An Al_Si center in spinel Mg2SiO4 (substitution level 1/4) was studied in BLYP, where its total spin magnetic moment of the cell equals 1 Bohr magnetons and its maximum spin magnetic moment on a single atom equals 0.136 Bohr magnetons.

Within AM05, Ta2Nb3P5 (space group P-6m2) is found to have a calculated HOMO-LUMO energy gap ΔE_HL of 0.000 eV.